Simulation summary

| Formula | Space group | Case | Theory | Remark | WF [eV] |
|---|---|---|---|---|---|
| monoclinic Pt2GeSi | No. 11 | (010) face, t_film = 3.7 Å | PBE | - | 4.90 |
| monoclinic TiIrSi2 | No. 11 | (001) face, t_film = 18.1 Å | LDA | - | 5.06 |
| LaCuSbO | P4/nmm | (100) surface, 6.1 Å film | r2SCAN | - | 2.36 |
| cubic PdTe2 | No. 205 | (111) face, t_film = 3.8 Å | PBEsol | doubtful | 4.70 |
| GeBi2Te4 | - | neutral Te-on-Bi antisite defect in a sheet, +1% in-plane biaxial strain, 28-atom supercell | PBEsol | - | 4.41 |
| half-Heusler YNiBi | - | (110) face, t_film = 13.5 Å | PW91 | - | 3.54 |
| monoclinic MoCrSi2 | No. 4 | (001) face, t_film = 4.7 Å | r2SCAN+rVV10 | - | 4.13 |
| orthorhombic RuTiO4 | No. 65 | (010) face, t_film = 10.0 Å | PBE | - | 5.68 |